First-principles data

Within r2SCAN+rVV10, Cs2KO(NO2) (I4cm) is found to have a formation energy from the elements of -1.1 eV atom⁻¹.

MgZn5O6 (Cm) (temperature: 300, bands: hse06, carriers: electrons, doping: 19) was studied in perturbation theory (r2SCAN), where its clamped-ion permittivity ε_∞ used for AMSET transport calculations equals 4.1.

ordered ZrTe2.5S0.5 (#6) was studied in r2SCAN with spin-orbit coupling, where its r2SCAN mean spin splitting at E_F equals 73 meV.

Na2MoSe4 (I-42m) was studied in r²SCAN, where its largest principal effective mass of holes equals 0.98 m0, its VB1–VB2 splitting at the VBM equals 0.00 eV, its minimum energy separation to the next conduction band for states near the CBM equals 0.23 eV, its minimum splitting between the top two valence bands near the VBM equals 0.00 eV and its mean effective mass m* of the heavier charge carrier equals 0.93 m0.

Within Boltzmann equation in PET-MAD, on a structure that the potential relaxed and DFT didn't, scheelite-type yttrium orthovanadate (temperature: 600) is found to have a direction-averaged lattice thermal conductivity at 600 K from the phonon BTE with a machine-learning interatomic potential of 4.08 W/mK, a κ_L along the highest-κ_L direction (BTE, MLIP, 600 K) of 4.46 W/mK, a lowest principal lattice thermal conductivity (LTC) at 600 K from a phonon BTE calculation with a machine learning potential (MLP) of 3.31 W/mK, a κ_L,max/κ_L,min at 600 K (MLIP, BTE) of 1.35, an orientation-averaged phonon thermal conductivity at 600 K excluding phonon-isotope scattering (BTE with MLIP force constants) of 4.08 W/mK and an average phonon linewidth as a percentage of frequency at 600 K from a BTE calculation with a machine learning potential (MLP) of 3.4 %.

Within r²SCAN, Ba5In2Ga3Bi (#187) is found to have a V/N of 34 Å^3/atom.

Within r2SCAN+rVV10, Li2CeCl6 (P-31m) is found to have a net magnetization of 0.0 μ_B/atom.

Within r2SCAN, averaged at 300 K, NiCr2Se4 (#12) is found to have a direction-averaged hole mass of 0.82 m0.

Within r²SCAN, NbO(AsO4) (#85) is found to have a V/N of 13 Å^3/atom.

Mg5SiSb2 (#166) was studied in r2SCAN+rVV10, where its density equals 3.39 g cm⁻³, its ΔE vs. competing phases equals 5 meV/atom and its cohesive energy of the solid equals 2.81 eV atom⁻¹.

Within r2SCAN, static, by perturbation theory, SrCa(TeO3)2 (#1) is found to have a d_powder(ω = 0) of 2.49 pm/V and a maximum static nonlinear optical coefficient d over all directions for parallel polarisations of 4.16 pm/V.

NaSrPt (#62) was studied in PBEsol, where its V/N equals 25 Å^3/atom.

Within r²SCAN, Y2ThRh9H3 (#164) is found to have a formation energy from the elements of -0.6 eV atom⁻¹.

Li2CdBr4 (#121) was studied in r2SCAN+rVV10, where its static ε_r equals 5.

ytterbium(II) bromide (YbBr2) (#60) was studied in r2SCAN+rVV10, where its density equals 5.81 g cm⁻³, its ΔE vs. competing phases equals 15 meV/atom and its cohesive energy of the solid equals 3.90 eV atom⁻¹.

RbNaMg2H6 (#225) was studied in r²SCAN, where its net magnetization equals 0.0 μ_B/atom.